r2SCAN gives orthorhombic lutetium monosilicide [#63] an electronic density of states near the Fermi level (within about 0.2 eV) of 0.416 states/eV per atom.
HSE06 gives trigonal Sc<sub>3</sub>N<sub>2</sub> [#164] (under biaxial strain of +0.5% in the (0001) plane) an electronic density of states near the Fermi level (within about 0.2 eV) of 0.261 states/eV per atom, an E<sub>strained</sub> − E<sub>unstrained</sub> of 0.840 meV per atom and a mean in-plane stress (negative in compression) of 1.871 GPa.
PBEsol predicts that tetragonal CaRuCoSi<sub>2</sub> [#119] has an electronic density of states near the Fermi level (within about 0.2 eV) of 0.557 states/eV per atom, a Voigt–Reuss–Hill shear modulus of 73.23 GPa, a Young's modulus (Voigt–Reuss–Hill average) of 184.0 GPa, a c<sub>11</sub> of 224.9 GPa, a c<sub>12</sub> of 94.80 GPa and a c<sub>13</sub> of 82.16 GPa.